Crystal & Symmetry & System & Method & Remark & Result \\
\hline
Li2MoS4 & #227 & - & GGA-PBEsol & - & isotropic shear modulus μ (Hill approximation) 16.85 GPa; polycrystalline Young's modulus (Hill) 43.73 GPa; C11 62.83 GPa; C12 22.64 GPa; C44 14.97 GPa \\
Mg2Pt9Au & #123 & - & HSE & - & DOS near EF (about ±0.4 eV) 0.607 states/eV per atom; isotropic shear modulus μ (Hill approximation) 64.09 GPa; polycrystalline Young's modulus (Hill) 175.0 GPa; C11 280.0 GPa; C12 190.2 GPa; C13 180.5 GPa \\
CoPd2NiSi4 & #6 & (001) in-plane biaxial strain of -3% & r²SCAN & - & DOS near EF (about ±0.4 eV) 0.265 states/eV per atom; mean in-plane stress (negative in compression) -11.01 GPa \\
FeN3O3Br & #186 & at a pressure of 3 GPa & vdW-DF-C09 & doubtful & electron band mass 4.71 m₀ \\
Sc4O & #64 & - & optPBE-vdW & doubtful: it includes the strain energy of another functional's geometry & E_form -1.2 eV atom⁻¹ \\
BaCa3Mg4Sb4H4 & I4mm & - & GGA-PBEsol & - & cell volume per atom 21 Å3/atom \\
chalcopyrite CuInTe2 & - & (001) in-plane biaxial strain of -1% & r²SCAN & - & E(ε) − E(0) 1.252 meV/atom; mean in-plane stress (negative in compression) -0.627 GPa \\
K2PdH3Cl & #38 & - & GGA-PBEsol & - & compression modulus 12 GPa \\
ZrPd8 & #139 & - & SevenNet-l3i5 (machine-learned potential) & - & compression modulus 173 GPa \\
Co2In2SnSb & #160 & - & GGA-PBEsol & - & DOS near EF (about ±0.2 eV) 0.715 states/eV per atom; isotropic shear modulus μ (Hill approximation) 38.94 GPa; polycrystalline Young's modulus (Hill) 103.6 GPa; C11 146.3 GPa; C12 76.28 GPa; C13 79.99 GPa \\
Na2Ta2Se3S & P3m1 & +2% biaxial strain in the (0001) plane, other dimensions held & MGGAC & doubtful & electron band mass 0.56 m₀ \\
KRuO3 & #148 & +4.5% equibiaxial strain in (0001), other strain components zero & OFR2 & doubtful: the average over energy may be far from the value at the Fermi level itself, and can even change the other way & DOS near EF (about ±0.2 eV) 0.573 states/eV per atom \\
LiYRhSb & #216 & - & r2SCAN+rVV10 & - & electron band mass 0.38 m₀ \\
Mg2Pd6B & #225 & - & GGA-PBEsol & - & DOS near EF (about ±0.2 eV) 0.389 states/eV per atom; isotropic shear modulus μ (Hill approximation) 57.65 GPa; polycrystalline Young's modulus (Hill) 154.4 GPa; C11 215.7 GPa; C12 131.9 GPa; C44 71.39 GPa \\
AlB4NSb4 & #160 & at a pressure of 5 GPa & r²SCAN & - & computed band gap 0.0 eV \\
Ca2Al3GaSe8 & #6 & - & MACE-MPA-0 (machine-learned potential) & - & lowest zone-center optical phonon frequency (negative if imaginary) 30.73 cm-1 \\
Sc3CuO & #127 & - & MACE-MPA-0 (machine-learned potential) & - & lowest zone-center optical phonon frequency (negative if imaginary) 102.7 cm-1 \\
W5Se6Te4 & P-3m1 & - & HSE & - & computed band gap 0.0 eV \\
Si7C & #6 & (100) in-plane biaxial strain of +3% & MACE-MPA-0 (machine-learned potential) & - & cell volume per atom 19 Å3/atom \\
cubic Sc3In & - & - & MACE-MPA-0 (machine-learned potential) & - & compression modulus 57 GPa \\
ZrRuFeSn & #129 & - & SevenNet-l3i5 (machine-learned potential) & - & cell volume per atom 16 Å3/atom \\
C16H24B2P2 & #2 & at a pressure of 0.5 GPa & mBEEF & - & computed direct gap Eg,dir 4.322 eV \\
La5CoSn & P4/mmm & -1.2% biaxial strain in the (001) plane & MACE-MPA-0 (machine-learned potential) & - & E(ε) − E(0) 1.870 meV/atom; mean in-plane stress (negative in compression) -0.872 GPa \\
ScAuPd4 & #216 & - & PET-OMat-S (machine-learned potential) & - & longitudinal wave velocity of the polycrystalline aggregate 4.380 km/s; transverse acoustic velocity vT in polycrystalline form 2.186 km/s; Debye temperature from elastic constants 284.1 K \\